Simulation summary

orthorhombic PaDyPo4 (space group Imm2, #44); r2SCAN+rVV10; plasma frequency: 2.56 eV; rms Fermi velocity: 6.26 ×10⁵ m/s; resistivity times mean free path: 56.3 ×10⁻¹⁶ Ω m²; lowest plasma frequency: 0.18 eV; highest plasma frequency: 4.40 eV; resistivity times mean free path along best axis: 19.9 ×10⁻¹⁶ Ω m²